[SCAN] GeSi5W3 (#42), at 16 GPa: calculated band gap = 0.00 eV
[SevenNet-l3i5 (machine-learned potential)] CdCu2O3 (#156), +1.6% biaxial strain in the (0001) plane: energy relative to the unstrained cell = 3.256 meV/atom, mean in-plane stress, positive in tension = 2.457 GPa